Σ39 (752)[-111] symmetric tilt grain boundary in fcc Rh | r2SCAN | shortest Rh-Rh distance 2.46 Å